crystal, space group, theory, formation energy from the elements [eV/atom]
PtAl4Ga, P4/mmm, r²SCAN+rVV10, -0.53
Zn3Hg2S2Te3, "R3m, #160", DFT-PBEsol, -0.35
ScLuN2, "P3m1, #156", DFT-r2SCAN, -2.12
In3AlO4F4, "P3m1, #156", DFT-PBEsol, -2.16